Calculated properties

DFT-HSE06 run on double perovskite Sr2CaTeO6 finished: theoretical smallest direct gap = 5.48 eV
VASP (PBEsol with hybrid band edges) run on Nb-doped WS2 (10^19.2 cm⁻³) grown at 700 °C with an anion share of 0.7 (remark: in holes, at the solubility limit) finished: doping limit in cm⁻³ (log10) = 19.49
r2SCAN+rVV10 run on TlGaF6 (R-3) finished: conduction-band density of states effective mass = 0.56 m₀, electron effective mass in the lightest direction = 0.53 m₀, maximum directional electron effective mass = 0.60 m₀, splitting between the lowest and next conduction bands at the conduction band minimum = 5.00 eV, hole DOS mass = 10.45 m₀, minimum eigenvalue of the hole effective-mass tensor = 3.81 m₀
DFT-r2SCAN run on LaMo2Si2C (P4/mmm), interstitial H finished: binding energy of a single interstitial H atom = -0.34 eV, relaxation volume of one H interstitial = 1.6 Å3, total magnetic moment of the cell with one extra H atom relative to the pristine cell = 0.00 μ_B